Calculated properties

We ran vdW-DF-cx on ZrHf<sub>3</sub>Si<sub>3</sub>Ge (Pm, #6) (lattice fixed to that of ZrTi<sub>3</sub>Si<sub>3</sub>Ge) and found that its density of states N(E) averaged over approximately E<sub>F</sub> ± 0.2 eV is 0.233 states/eV per atom.

When NiAs-type PtSn is calculated with MACE-MPA-0 (machine-learned potential), the c<sub>44</sub> is 44.07 GPa, the ν (Hill average) is 0.359, the longitudinal sound velocity v<sub>l</sub> (polycrystalline) is 3.734 km s⁻¹, the shear sound speed (polycrystalline) is 1.749 km s⁻¹ and the Debye temperature from elastic constants is 212.7 K.